Calculated properties

r²SCAN on r²SCAN+rVV10 geometries predicts that a surface W atom (bonded to 10 W, and to C of the adsorbate; 0.1 Å above the adsorbate-free surface's top heavy atom) beside intact adsorbed pyridine on bare W(110) surface (coverage 0.88 per nm²) has a ground-state Bader charge of W of 0.32 e and a Bader charge of W with the core hole (hole charge included) of -0.27 e.